DFT results

| Compound | System | Theory | Remark | Quadrupole coupling C_Q of ¹⁷O [MHz] | Field-gradient asymmetry η |
|---|---|---|---|---|---|
| low-density a-InGaZnO4 (ρ = 5.24 g/cm³) | O atom (bonded to 1 Ga and 2 Zn at 1.82 to 2.07 Å), undefected host, quenched structure no. 6 | DFT-r2SCAN | such values missed their lab check; a learned potential made the glass | 4.56 | 0.22 |